First-principles data

* RuCp2 adsorbed on bare Co(0001), coverage 1.19 per nm², intact: vdW-DF2 (remark: partly dissociated, with a bond stretched by over 18%; at best metastable, as a reacted form is lower in r2SCAN+rVV10) shortest bond length between an Ru atom of the adsorbate and an Co atom of the surface 2.49 Å